Computed values

* orthorhombic Ga1 Mg2 Mn1 N4 in Pmn2$_1$, (010) surface, slab thickness = 11.4 Å: MS1 (remark: doubtful: it includes the strain energy of another functional's geometry) surface energy 1.33 J/m^2